DFT results

## RbPt2S3 (R-3m), interstitial H
HSE06 results
trap level Et − Ev (+/0): 0.85 eV
trap depth Ec − Et (+/0): 1.32 eV
trap level Et − Ev (0/-): 1.68 eV
trap depth Ec − Et (0/-): 0.49 eV

## c-boron nitride, nitrogen antisite on the boron site (N_B)
r2SCAN with HSE06 band edges results
trap level Et − Ev (2+/+): 1.53 eV
trap depth Ec − Et (2+/+): 4.26 eV
trap level Et − Ev (+/0): 3.05 eV
trap depth Ec − Et (+/0): 2.75 eV
trap level Et − Ev (0/-): 4.69 eV
trap depth Ec − Et (0/-): 1.11 eV

## P4Pr3Rb3S16 (P-1, triclinic), sulfur vacancy (V_S), atomic position 2i: 0.27, 0.08, 0.7
DD-RSH-CAM results
remark: further charges may be stable; 4f levels left out
trap level Et − Ev (2+/+): 0.91 eV
trap depth Ec − Et (2+/+): 3.24 eV
trap level Et − Ev (+/0): 1.42 eV
trap depth Ec − Et (+/0): 2.73 eV

## 2H-WSe2 (P63/mmc), interstitial Si
HSE06 results
remark: further charges may be stable
trap level Et − Ev (2+/0): 0.70 eV
trap depth Ec − Et (2+/0): 0.82 eV
trap level Et − Ev (0/2-): 0.89 eV
trap depth Ec − Et (0/2-): 0.63 eV

## Cs2GeCl6 (cesium hexachlorogermanate) (Fm-3m, cubic), native chlorine interstitial (Cl_i)
r2SCAN+rVV10 with HSE06 band edges results
trap level Et − Ev (+/-): 2.00 eV
trap depth Ec − Et (+/-): 1.46 eV

## AgNiS3Sb (P212121, orthorhombic), silver-site strontium (Sr_Ag)
r2SCAN with HSE06 band edges results
trap level Et − Ev (+/0): 1.68 eV
trap depth Ec − Et (+/0): 0.04 eV

## ZrOS (P213), S vacancy
r2SCAN with HSE06 band edges results
remark: further charges may be stable
trap level Et − Ev (2+/+): 2.15 eV
trap depth Ec − Et (2+/+): 1.39 eV
trap level Et − Ev (+/0): 2.56 eV
trap depth Ec − Et (+/0): 0.98 eV

## CdGaSSb (R3m, rhombohedral), cadmium vacancy (V_Cd)
r2SCAN+rVV10 with HSE06 band edges results
trap level Et − Ev (0/-): 0.03 eV
trap depth Ec − Et (0/-): 0.88 eV
trap level Et − Ev (-/2-): 0.12 eV
trap depth Ec − Et (-/2-): 0.79 eV